DFT-r2SCAN run on Ba2Nb2TeO10 in Pbca finished: mean electron mass = 2.30 electron masses
DFT-r2SCAN run on cubic BaPdZn in P2₁3 finished: unscreened plasma energy of free electrons = 2.46 eV, lowest plasmon = 8.23 eV, plasmonic quality −ε1/ε2 at 633 nm = 0.33, sunlight absorbed by an opaque piece = 45 %, daylight through a 10 nm film = 37 %, mean interband ε2 from 800 to 2500 nm = 28